DFT results

| compound | symmetry | system | theory | remark | result |
|---|---|---|---|---|---|
| the gas-phase reaction [NiBr2]2 → 2 NiBr2 | - | - | ωB97M-V//PBE0-D3(BJ) | not checked against measurements; spin-contaminated; a ground state's spin is unsure | ΔH_298K of dissociation 128.7 kJ mol⁻¹; reaction free energy at 298 K and 1 bar 84 kJ mol⁻¹; reaction free energy at 500 K and 1 bar 53 kJ mol⁻¹; reaction free energy at 700 K and 1 bar 22 kJ mol⁻¹ |
| regular Si-N bond near the interface of Si3N4 on the polar faces of GaN | - | 1.1 Å into the amorphous Si3N4 from interface 2, the N face, (000-1), of GaN against Si3N4, total charge 0, reaction: Si-N + H2O → Si-OH + H-N | HSE06 | one path at one site in one model; the bonds that change differ from those named; an end point may not be fully relaxed; may include a change elsewhere in the stack; the path dips below its end; not checked against measurements | final-state energy relative to the isolated neutral site and gas-phase H2O -0.13 eV |
| Nb | Im-3m | free-standing 0.65 nm diameter [100] nanowire, 6 atoms per repeat, 300 K, current along the wire | PBEsol on rescaled r2SCAN geometries | not checked against measurements; functionals differ widely on its moments; its moments gain little, and may vanish with more k-points | Sharvin conductance 6.10 G₀; area-normalized ballistic conductance 1.46 ×10¹⁵ S/m²; ballistic conductance per area normalized to the bulk value 0.740; bulk-normalized conductivity (CRTA, same τ as bulk) 0.871 |
| H-covered Si(001)-2×1, strained by +3.0% in its plane | - | reaction H* + H* → H2(g) (recombinative desorption; both atoms leave one Si atom) with both atoms from the first of two neighbouring top atoms that aren't dimerised (SiH-H and SiH-H), 2.51 nm² cell | r2SCAN+rVV10 | not checked against measurements | net reaction energy to the desorbed, separated products 1.83 eV; E_rxn, adsorbed final state, no desorption 1.93 eV |
| PF* + * → F* + P* on Mo(110), with * a surface site | - | - | RPBE//rev-vdW-DF2 | not checked against measurements | surface reaction energy ΔE, each adsorbate in its own cell -0.86 eV |
| substitutional Cu at the Al site 4.1 Å below the Al/Co-terminated CoAl(110) surface | - | - | rev-vdW-DF2 | this method missed its lab check on pure metals | formation energy of substitutional Cu on the Al site (referenced to the elemental solids) 1.80 eV |
| gas-phase reaction Hf(NMe2)3(Me-amd) → Hf(NMe2)2(Me-amd) + NMe2 | - | Me-amd: N,N'-dimethylacetamidinato | a collision-limit estimate on r2SCAN-D4//PBE0-D3(BJ) | not checked against measurements | log10 of the upper limit to the high-pressure-limit rate constant (s⁻¹) at 200 °C -19.3; log10 of the upper limit to the high-pressure-limit rate constant (s⁻¹) at 300 °C -12.4; log10 of the upper limit to the high-pressure-limit rate constant (s⁻¹) at 400 °C -7.6 |
| perovskite SrTiO3 with 1 Sc and 1 Nb both substituting for Ti per 8 formula units | - | most stable configuration found, fully relaxed, P1 symmetry, pseudocubic a ≤ b ≤ c | PBEsol on r2SCAN+rVV10 geometries | not checked against measurements; functionals give different space groups | avg. O Born effective charge (BEC, aa component) -2.98 e; site-averaged b-axis Born effective charge of oxygen -3.10 e; ⟨Z*cc⟩ of O -3.10 e |
| Al(C2H5)3* on Al/Sc-terminated Al3Sc(111) precovered with 16.4 Al*/nm² | - | slab area 1.16 × 10⁻¹⁴ cm² per cell | rev-vdW-DF2 | this method missed its lab check on clean surfaces; the surface itself rearranges; an adsorbed state may be short-lived | adsorption energy ΔE_ads (exothermic negative) -1.46 eV; change in adsorbate binding energy from the clean surface (positive = weakened, negative = strengthened) -0.03 eV |
| amorphous HfO2 with 6.7 OH/nm² | - | reaction Hf(NMe2)4 → HfC8H24N4(H)* (in which the surface's O-H bond parts, with what it took from the surface in brackets; Hf(NMe2)4 = tetrakis(dimethylamido)hafnium) at a full inhibitor layer of ethanethiol (bound by EtSH + OH* → C2H5S* + H2O; 3.3 per nm²), 1.19 nm² of surface per supercell | r2SCAN+rVV10 | not checked against measurements; one patch of a glass that a learned potential made | reaction energy to the adsorbed products, relative to the separated reactants -1.45 eV |
| amorphous InGaZnO4 | - | O atom (neighbours Ga at 1.94 Å (which has 4 O), In at 2.25 Å (4 O), In at 2.27 Å (4 O), In at 2.27 Å (6 O); 2.82 Å from the defect) at an O vacancy (charge +1; the missing O was bonded to 2 In and 1 Zn; nearest metals In at 1.9 Å, In at 2.2 Å, Zn at 2.5 Å, Ga at 3.4 Å and Ga at 3.6 Å) | LAK on r2SCAN geometries | a learned potential made the glass; this form is never the stable one in HSE06 | site-projected s spin magnetisation (PAW sphere) 0.014 electrons; atomic p spin population (PAW sphere) 0.123 electrons |
| reaction C2H5* → CH3* + CH2* on Si-terminated MnP-type RhSi(011) (axes b < a < c) | - | - | harmonic transition-state theory on RPBE//rev-vdW-DF2 | - | base-10 logarithm of the forward reaction rate constant in s⁻¹ at 200 °C -12.1; base-10 logarithm of the forward reaction rate constant in s⁻¹ at 300 °C -7.7; base-10 logarithm of the forward reaction rate constant in s⁻¹ at 400 °C -4.7; common logarithm of the rate constant of the back reaction in s⁻¹ per site, at 300 °C and unit coverages -4.9 |
| cubic diamond (carbon) | - | He(i) center, lowest-energy state along the hop path | r²SCAN | this method missed its lab check | Ω_rel at q = 0 4.3 Å3 |
| cubic zinc-blende Al0.75Sc0.25N with 4.17% of the cations substituted by Gd | - | cell and ions relaxed to zero stress, single Al34Sc12Gd2N48 SQS cell | HSE06 on r2SCAN+rVV10 geometries | not checked against measurements; 4f levels left out | valence-band maximum relative to that of the wurtzite phase, aligned at the anions -0.02 eV; conduction band minimum relative to that of the wurtzite phase, anion-aligned -0.75 eV |
| zirconium–lead neutral-atom pair in isolation | - | lowest-energy state found, with respect to the isolated atoms | scalar-relativistic ωB97M-V | not checked against measurements; lacks spin-orbit coupling, which matters here | interaction potential at an internuclear distance of 1.1 Å 189.2 eV; interaction potential at an internuclear distance of 1.2 Å 126.4 eV; interaction potential at an internuclear distance of 1.3 Å 85.50 eV; interaction potential at an internuclear distance of 1.4 Å 58.21 eV; interaction potential at an internuclear distance of 1.5 Å 39.69 eV; interaction potential at an internuclear distance of 1.6 Å 26.68 eV |
| CH2C(O)CHC(CH2)O adsorbed on the Ru (0001) facet | - | - | r2SCAN+rVV10//rev-vdW-DF2 | the same calculation in rev-vdW-DF2 missed its lab check | E_f [CH4(g)/H2O(g)/H2(g) reference] 4.00 eV |
| gas-phase dissociative ionization e⁻ + SiCl(NMe2) → Si(NMe2)⁺ + Cl + 2 e⁻ | - | - | CCSD(T)//ωB97X-D3(BJ) | not checked against measurements | minimum energy thermochemically required for the reaction at 0 K 10.87 eV |
| amorphous In-Ga-Zn oxide (In:Ga:Zn = 2:1:2) | - | O atom (bonded to 3 Zn; 3.18 Å from the defect) at interstitial H (charge -1; as H on metal; nearest metals In at 1.9 Å, In at 2.0 Å, Zn at 3.1 Å, Zn at 3.2 Å and In at 3.3 Å) | HSE06 on r2SCAN geometries | such values missed their lab check; a learned potential made the glass; the structure isn't a minimum in HSE06; usually not the lowest form at this charge | nuclear quadrupole coupling constant C_Q of ¹⁷O 3.14 MHz |
| silicon carbide | F-43m, cubic | (110) APB, laterally shifted from the ideal geometry, 3% out-of-plane compression, constant-stress work term included, 28 Å between periodic faults | TASK on r2SCAN geometries | not checked against measurements; a shift away from the gap comes only from the repetition; not converged with the faults' spacing | calculated BGN 0.921 eV; valence band maximum relative to that of the perfect crystal 0.961 eV; conduction band minimum relative to that of the pristine bulk 0.040 eV |
| Al3Ni | Pnma | 0.2 at.% excess Ni | RPBE + transition-state theory with r2SCAN vibrations | the same calculation in r2SCAN missed its lab check on diffusion in compounds; leaves out a mechanism that could be faster; a lower path may exist | activation energy for net-transport (not tracer) diffusion of Ni along the a axis at 300 °C 1.60 eV; log₁₀(Da / cm² s⁻¹) for net Ni transport at 100 °C (non-tracer) -24.5; log₁₀(Da / cm² s⁻¹) for net Ni transport at 300 °C (non-tracer) -16.9; log₁₀(Da / cm² s⁻¹) for net Ni transport at 400 °C (non-tracer) -14.8 |
| amorphous SiO2 with 4.1 OH/nm² | - | reaction O-H* + RuO4 → O-RuO3(OH)* at a full inhibitor layer of benzotriazole (bound by benzotriazole + OH* → C6H4N3* + H2O; 2.1 per nm²), less one molecule per cell,, 1.45 nm² slab cell, gas phase at 10 Pa | transition-state theory on rev-vdW-DF2//r2SCAN+rVV10 | not checked against measurements; one patch of a glass that a learned potential made; the reference layer relaxed to a lower form; the slab has a lower form; with estimated vibrations | decadic logarithm of the rate coefficient in s⁻¹ for reaction out of the adsorbed state at 250 °C 0.6 |
| Cl-doped β-Ga2O3 (C2/m, 1.11% of O sites substituted, 6.3×10²⁰ cm⁻³) | - | periodic array of neutral dopants, site beside 3 Ga (1 of them tetrahedral), at the undoped r2SCAN lattice, no spin-orbit coupling | TASK on r2SCAN geometries | the same calculation in HSE06 missed its lab check | EF − E_VBM 4.811 eV; upward shift of the absorption onset energy 0.760 eV; conduction-electron optical mass m_opt 0.406 mₑ; intraband plasma frequency 1.47 eV |
| L10 PtZn | P4/mmm | - | RPBE | not checked against measurements | G/A (ballistic) across (001) 0.829 ×10¹⁵ S/m²; G/A (ballistic) across (100) 0.644 ×10¹⁵ S/m²; G/A (ballistic) across (110) 0.590 ×10¹⁵ S/m²; G/A (ballistic) across (101) 0.695 ×10¹⁵ S/m²; G/A (ballistic) across (111) 0.655 ×10¹⁵ S/m²; orientation-averaged ballistic conductance per unit area 0.681 ×10¹⁵ S/m² |
| the aqueous oxidation of the Si-Si bond of SiHF2-SiH3 (a cluster model of silicon) by H2O2 | - | 3 further explicit waters, etchant at 1 mol/L, multistep oxidation | PBE0-D3(BJ)/SMD//B3LYP-D4 | this method missed its lab check | Gibbs free energy of activation ΔG‡ at 25 °C for the greatest climb from the reactants or any previously reached minimum 47.9 kJ mol⁻¹; lg(k/s⁻¹) per bond from Eyring theory at 25 °C and c(etchant) = 1 mol/L 4.4 |
| a-HfO2/a-SiO2 between TiN(001) electrodes with 1.7 extra O atoms per nm² | - | O atom (bonded to 2 Hf at 2.09 to 2.31 Å, 1 Ti at 2.19 Å and 1 La at 2.34 Å; bonded to the added La; 2.1 Å into the amorphous HfO2 from the electrode's outer plane) at La on Hf's site (2.9 Å into the amorphous HfO2 from the electrode's outer plane) in a stack | r2SCAN ΔSCF | atoms' shifts narrowly missed their lab check; one small model of the interface; includes a wider rearrangement of the stack; the shift's zero is unsure by a few tenths of an eV | O 1s core-level shift relative to the mean binding energy 3 to 5.5 Å from the metal in defect-free amorphous HfO2 -0.75 eV |
| tungsten trioxide | P21/c, monoclinic | B(W) center | r2SCAN with HSE06 band edges | the host's gap is unsure; the carriers probably lie mostly on the host's atoms | charge-state transition level (+3/+2) referenced to the VBM 0.67 eV; charge-state transition level (+3/+2) under the CBM 2.44 eV |
| O vacancy near the SiO2/strained-Si0.75Ge0.25(001) interface, strain set by Si | - | 0.9 Å into the Si0.75Ge0.25 from interface 1, total charge 0, reaction: Si-Si + H2 → Si-H + H-Si | HSE06 | one path at one site in one model; the reactants have a lower arrangement; not checked against measurements | forward energy barrier 1.47 eV; reaction energy -0.59 eV |
| reaction SiH2Cl2* → SiHCl2* + H* on Si-terminated CoSi2(111) precovered with 5.4 SiCl per nm² | - | slab area 1.12 × 10⁻¹⁴ cm² per cell | r2SCAN+rVV10//rev-vdW-DF2 | the same calculation in rev-vdW-DF2 missed its lab check on clean surfaces' barriers; the clean surface's value is doubtful | ΔEa,app (covered − clean), with gas-phase reference states 0.29 eV |
| W(110) (clean surface) | - | ordered monolayer of the thiol C6H6S (R-SH → RS* + ½ H2, R = phenyl), molecules packed at 3.54 per nm², 1 to a cell | rev-vdW-DF2 | - | average number of bonds between adsorbate and surface, Nb 3 per molecule; average distance from the adsorbate's S to the surface W atoms it is bonded to 2.50 Å |
| gaseous SiCl2(OtBu) | - | name: (tert-butoxo)dichlorosilicon | binary-encounter-Bethe (BEB) theory on Hartree-Fock orbitals with an ωB97M-V threshold | not checked against measurements | maximum total electron ionization cross section σ_max 20.0 Å²; energy of the electron-impact ionisation cross-section maximum 76 eV |
| zinc-blende Ge0.5Si0.5 | - | Sb(Si) center, modeled as ordered, q = +1 defects at 1E20/cm³, no phonon scattering by electrons or holes | HSE06 (partly with r2SCAN force constants) + T-matrix and Boltzmann transport | the same calculation in r2SCAN missed its lab check on dopants that give free carriers; the real, disordered material conducts heat much less well | mode-averaged phonon-defect scattering rate at 0.5 THz with only the interatomic force constants (IFCs) perturbed 0.00067 ns⁻¹; mode-averaged phonon-defect scattering rate at 1 THz with only the interatomic force constants (IFCs) perturbed 0.013 ns⁻¹; mode-averaged phonon-defect scattering rate at 1.5 THz with only the interatomic force constants (IFCs) perturbed 0.10 ns⁻¹; mode-averaged phonon-defect scattering rate at 2 THz with only the interatomic force constants (IFCs) perturbed 0.66 ns⁻¹; mode-averaged phonon-defect scattering rate at 3 THz with only the interatomic force constants (IFCs) perturbed 22 ns⁻¹; mode-averaged phonon-defect scattering rate at 4 THz with only the interatomic force constants (IFCs) perturbed 11 ns⁻¹ |
| Ti(CH3)CpCl2 adsorbed on Al-terminated Al3Ti(110) | - | - | rev-vdW-DF2 | - | net Bader charge of the adsorbate -1.88 e; adsorption-induced work function change at a coverage of one adsorbate per 1.4 nm² -0.16 eV; maximum harmonic vibrational wavenumber of the adsorbate 3137 1/cm |